hexagonal lanthanum oxide, O<sub>i</sub> defect, charge +1, spin 1/2, about Ci symmetry, nucleus: La with 7 O at 2.36 to 2.73 Å, 4.73 Å from the atom with the most spin, mean of 2 alike / HSE06 (remark: this charge is never the stable one; the isotropic part lacks core polarization) / ¹³⁹La Fermi contact hyperfine coupling 1.09 MHz / anisotropic ¹³⁹La hyperfine coupling constant b (A∥ = a + 2b) 0.82 MHz
ordered Hf<sub>0.5</sub>Zr<sub>0.5</sub>O<sub>2</sub> (space group Pc), La<sub>Hf</sub> defect, polar orthorhombic phase, Hf and Zr in alternate (001) planes, charge 0, spin 1/2, about C1 symmetry, nucleus: La with 8 O at 2.22 to 3.03 Å, part of the defect, 4.7 Å from the atom with the most spin / HSE06 (remark: a lower, rearranged state exists; the defect's images may have set the spin's place; the isotropic part lacks core polarization) / ¹³⁹La Fermi contact hyperfine coupling 36.5 MHz / anisotropic ¹³⁹La hyperfine coupling constant b (A∥ = a + 2b) 18.5 MHz
m-hafnium oxide, H<sub>i</sub>–La<sub>Hf</sub>, charge +1, spin 1/2, about C1 symmetry, nucleus: La with 7 O at 2.28 to 2.45 Å and 1 H at 2.85 Å, part of the defect, 2.34 Å from the atom with the most spin / r²SCAN on HSE06 geometries (remark: the isotropic part lacks core polarization) / ¹³⁹La Fermi contact hyperfine coupling 137 MHz / anisotropic ¹³⁹La hyperfine coupling constant b (A∥ = a + 2b) 44.0 MHz